1. tetragonal GeO2(110)/BaZnO2(01-12) interface: r²SCAN+rVV10 with HSE06 band edges valence offset (film less substrate) -0.962 eV, conduction offset (film less substrate) -1.19 eV
2. SrSe(100)/Cu2ZnSiTe4(001) interface: r²SCAN+rVV10 with HSE06 band edges valence offset (film less substrate) -1.03 eV, conduction offset (film less substrate) 1.04 eV